Computed values

1. SbP2 [P2/m]: r2SCAN+rVV10 shear modulus 15 GPa, Young's modulus 37 GPa
2. VMoC [Pna21]: PBEsol formation energy -0.40 eV/atom
3. SnTe [Cmcm]: rev-vdW-DF2 magnetic moment 0.00 μB/atom
4. GeTa2V7S18 [P-3m1]: r2SCAN (remark: the magnetic order is undecided) largest atomic moment 1.30 μB, magnetisation 0.14 T, size of the spin polarisation at Fermi level 95 %, lead of parallel spins over the best other order -8 meV per magnetic atom
5. MoAs23Te12Se24 [P1]: r2SCAN+rVV10 density 5.59 g/cm³, energy above competing phases 21 meV/atom, cohesive energy 2.96 eV/atom
6. YSi2 [P6/mmm], (11-20) surface: LDA work function 4.00 eV [measured: YSi2 (phase not stated): work function 3.26 eV]
7. cementite-type triiron boride (001) surface: r2SCAN work function 4.41 eV
8. SrSc2O4 [Fd-3m], interstitial He: PBEsol binding energy of one added He atom -0.86 eV, volume that one added He atom takes up 2.4 Å³, change of the cell's net moment with one He atom added 0.00 μB